InAlN2 in I-42d, -0.5% uniaxial strain along [001] | r2SCAN meta-GGA | strain energy 0.136 meV atom⁻¹ | tension-positive uniaxial stress -0.611 GPa
C15 Cr2Ti, [111] axis strained uniaxially by -0.5% | PET-OMat-S (machine-learned potential) | strain energy 0.201 meV atom⁻¹ | tension-positive uniaxial stress -0.933 GPa
In2Ga4NP4As in P1, -0.5% biaxial strain in the (100) plane | PET-OMAD-S+D3(BJ) (machine-learned potential) | strain energy 0.425 meV atom⁻¹ | average in-plane stress (tensile positive) -0.697 GPa
B2S3 in No. 36, [100] axis strained uniaxially by +1% | DFT-LDA | strain energy 0.691 meV atom⁻¹ | tension-positive uniaxial stress 1.714 GPa
In4AlP4As in Imm2, +1.5% biaxial strain in the (010) plane | GGA-PBEsol | strain energy 4.535 meV atom⁻¹ | average in-plane stress (tensile positive) 1.931 GPa
F2FeO2Sr2 in No. 139, -3.6% uniaxial deformation along [110], cell otherwise fixed | GGA-PBEsol (remark: doubtful) | strain energy 9.311 meV atom⁻¹ | tension-positive uniaxial stress -6.117 GPa
ordered ZnS0.6Te0.4 in No. 5, [010] axis strained uniaxially by +1.5% | DFT-LDA | strain energy 0.866 meV atom⁻¹ | tension-positive uniaxial stress 0.863 GPa
KNa2ZnH5 in Immm, -1.5% biaxial strain in the (001) plane, other dimensions held | r2SCAN meta-GGA | strain energy 1.483 meV atom⁻¹ | average in-plane stress (tensile positive) -1.278 GPa
3R-MoSe2, +1.5% uniaxial deformation along [1-100], cell otherwise fixed | r²SCAN+D3(BJ) | strain energy 2.597 meV atom⁻¹ | tension-positive uniaxial stress 2.672 GPa
CsF6RbTe in No. 143, -0.5% isotropic strain within the (0001) plane | DFT-LDA | strain energy 0.042 meV atom⁻¹ | average in-plane stress (tensile positive) -0.105 GPa
rock-salt TiC in Fm-3m, +0.5% uniaxial strain along [110] | GFN1-xTB (tight binding) | strain energy 0.278 meV atom⁻¹ | tension-positive uniaxial stress 1.783 GPa
Cd3Zn2Se2Te3 in Imm2, +2% biaxial strain in the (010) plane | r2SCAN meta-GGA | strain energy 6.011 meV atom⁻¹ | average in-plane stress (tensile positive) 1.599 GPa
Ba3In2O6 (barium indium oxide) in No. 139, under biaxial strain of +2% in the (110) plane, other dimensions fixed | r2SCAN meta-GGA | strain energy 9.746 meV atom⁻¹ | average in-plane stress (tensile positive) 4.282 GPa
ordered AlP0.25As0.5Sb0.25 in No. 160, [0001] axis strained uniaxially by +1% | r2SCAN meta-GGA | strain energy 0.995 meV atom⁻¹ | tension-positive uniaxial stress 1.339 GPa
wurtzite BeSe, [1-100]–[11-20] shear strain: +3% | GGA-PBEsol | strain energy 2.545 meV atom⁻¹ | σ_shear 1.606 GPa
intermetallic ZnPt2In in No. 25, under biaxial strain of +1% in the (010) plane, other dimensions fixed | MACE-MPA-0 (machine-learned potential) | strain energy 3.019 meV atom⁻¹ | average in-plane stress (tensile positive) 2.826 GPa